Formula, Symmetry, Case, Theory, Remark, Result
Ca2CuGe, Amm2, -, PBE, doubtful: it includes the strain energy of another functional's geometry, energy of formation -0.4 eV/atom
Hf3Mo2CrN6, P3m1, +1% uniaxial strain along [11-20], PBEsol, not the ground state, "density of states within about 0.4 eV of the Fermi level 0.420 states/eV per atom; spin polarisation near the Fermi level 6.25 %; largest spin moment on one atom 1.690 μB; energy relative to the unstrained cell 1.198 meV/atom; uniaxial stress, positive in tension 3.664 GPa"
KLaO2, R-3m, "+3.6% biaxial strain in the (10-10) plane, other dimensions held", PBEsol, doubtful, mean electron mass 0.50 m_e
antifluorite lithium telluride, Fm-3m, -, PET-OMat-S+D3(BJ) (machine-learned potential), -, lowest optical phonon at the zone centre (negative if imaginary) 275.1 cm⁻¹
SnHfSe4, Cmmm, -, r2SCAN, -, density of states within about 0.2 eV of the Fermi level 0.123 states/eV per atom
beta-tridymite silica, -, (11-20)-plane biaxial strain: -2%, PBE+D4, doubtful, hole mass (harmonic mean over directions) 1.520 m_e
Cs4Au6S5, P31m, -, PBE+D3(BJ), -, computed smallest direct gap 2.317 eV
Li2HfMoO6, R3, (0001)-plane biaxial strain: +1.6%, PBEsol, -, computed smallest direct gap 3.227 eV
In4GaAs2Sb3, R3m, -, PET-OMat-S (machine-learned potential), -, volume 33 Å³/atom
PbAl2ZrO6, R32, -, PBEsol, -, density 7.148 g/cm³; mean distance to the nearest neighbour 1.971 Å; lattice constant a 5.294 Å; lattice constant c 12.87 Å; mean distance from the Al site to its 6 nearest neighbours 1.920 Å
Cd2ZnSe3, P3m1, -, LDA, -, shear modulus (Hill average) 16.22 GPa; Young's modulus (Hill average) 45.03 GPa; elastic constant C11 93.21 GPa; elastic constant C12 54.05 GPa; elastic constant C13 50.87 GPa
TaNb3N4, P-6m2, -0.75% biaxial strain in the (0001) plane, PET-OMAD-S (machine-learned potential), -, "energy relative to the unstrained cell 2.388 meV/atom; mean in-plane stress, positive in tension -4.872 GPa"